{"formula": "O-terminated TiN(111) (1 ML of O on the sites of the next N layer, with H on one third of the O atoms)", "case": "surface Ti atom (bonded to 3 O, and to O and C of the adsorbate; 0.7 Å above the adsorbate-free surface's top heavy atom) beside intact adsorbed hexafluoroacetylacetone (enol), coverage 1.08 per nm²", "xc": "RPBE ΔSCF on r2SCAN+rVV10 geometries", "remark": "its lab check passed, but had no case like this; an idealized termination; its calibration, in a metal, may not carry over; a bond of the surface opens", "titanium 2p3/2 electron binding energy below the Fermi level after calibration against a single experimental peak [eV]": 455.45}
{"formula": "bare (001) surface of C54-TiSi2", "case": "surface Ti atom (bonded to 10 Si; 2.2 Å below the surface's top heavy atom; one of 4 alike)", "xc": "RPBE ΔSCF on r2SCAN+rVV10 geometries", "remark": "its lab check passed, but had no case like this; the thin slab distorts; the surface is metastable, as it has a lower form; its calibration, in a metal, may not carry over", "titanium 2p3/2 electron binding energy below the Fermi level after calibration against a single experimental peak [eV]": 453.40}